DFT results

FrZnBP2O8 (#2)
functional: DFT-r2SCAN
principal component of the electric field gradient at the francium site: 8.29 ×10²¹ V/m²
asymmetry parameter of the electric field gradient at Fr: 0.52
principal component of the electric field gradient at the zinc site: -1.87 ×10²¹ V/m²
asymmetry parameter of the electric field gradient at Zn: 0.41
modulus of the zinc nuclear quadrupole coupling e²Qq/h: 5.50 MHz
Zn NQR frequency ν_NQR (highest line): 1.60 MHz

Pd5TlSe (#123)
functional: DFT-r2SCAN
principal component of the electric field gradient at the thallium site: -1.74 ×10²¹ V/m²
asymmetry parameter of the electric field gradient at Tl: 0.00
principal component of the electric field gradient at the selenium site: 3.16 ×10²¹ V/m²
asymmetry parameter of the electric field gradient at Se: 0.00